| formula | space group | functional | remark | result |
|---|---|---|---|---|
| Pr5B2C5 | P4/ncc | r2SCAN | metallic, and in good metals electrons carry most of the heat | Pugh's ratio B/G 1.66; compressional wave velocity 5.28 km/s; transverse sound velocity 3.05 km/s; Debye-averaged speed of sound 3.39 km/s; θ_Debye 389 K; minimum lattice thermal conductivity κ_min 0.94 W m-1 K-1 |
| RbNa2TaO4 | I-42m | r2SCAN | - | formation energy from the elements -2.45 eV per atom |